First-principles data

an O dangling bond (backed by two Hf) near the interface of amorphous HfO2 on monolayer MoS2, 1.4 Å into the amorphous HfO2 from interface 2, total charge +1, reaction: O-H + H on an anion → bare O + H2 by HSE06+D3(BJ) (remark: one path at one site in one model; not checked against measurements) => energy of the initial state relative to the neutral dangling bond alone, H2 in the gas and a hole at the valence edge of monolayer MoS2 -5.63 eV